| crystal | space group | theory | VRH shear modulus G [GPa] | VRH Young's modulus [GPa] | ν_H | polycrystalline longitudinal elastic wave velocity v_l [km s⁻¹] | transverse elastic wave velocity in the polycrystal [km s⁻¹] | Debye characteristic temperature from elastic data [K] |
|---|---|---|---|---|---|---|---|---|
| monoclinic Ru₅GeSi₂ | #10 | MACE-MPA-0 (machine-learned potential) | 102.5 | 273.6 | 0.335 | 6.489 | 3.236 | 454.6 |